DFT results

Q: What does r²SCAN+rVV10 give for calcium-doped Hf0.5Zr0.5O2 in the polar Pca2_1 phase, Ca on 6.25% of cation sites with compensating V_O on 3.12% of O sites (epitaxial constraint: polar phase (001), biaxial strain 0%, orientation of lowest energy for this phase, 1 SQS, Hf15Zr15Ca2O62)?
A: The effective CN of Ca is 5.9, the mean interatomic distance from Ca to its bonded neighbors is 2.308 angstrom, the effective CN of Hf is 6.6, the mean interatomic distance from Hf to its bonded neighbors is 2.125 angstrom, the effective CN of Zr is 6.5 and the mean interatomic distance from Zr to its bonded neighbors is 2.139 angstrom.

Task: estimate the r²SCAN+rVV10 result for a perovskite (CaTiO3)_8 cell with Bi occupying 2 of the Ca positions and 1 more left vacant (lowest-energy configuration found, zero stress, space group Pm) (remark: not checked against measurements).
Answer: effective coordination number (ECN) of calcium 7.7, Δr_max(Ca) from the ideal site 0.33 angstrom, ⟨Ti–X⟩ bond length 1.946 angstrom, minimum Ti bond distance d_min 1.824 angstrom, effective coordination number (ECN) of titanium 5.7 and Δr_max(Ti) from the ideal site 0.16 angstrom

Q: What does r²SCAN+rVV10 give for perovskite CaTiO3 with 2 Sr for Ca and 2 Zr for Ti in 8 formula units (one quasi-random cell, stress-free, space group Cc) (remark: not checked against measurements)?
A: The effective coordination number (ECN) of calcium is 7.3, the Δr_max(Ca) from the ideal site is 0.49 angstrom, the ⟨Ti–X⟩ bond length is 1.939 angstrom, the minimum Ti bond distance d_min is 1.814 angstrom, the effective coordination number (ECN) of titanium is 5.4 and the Δr_max(Ti) from the ideal site is 0.19 angstrom.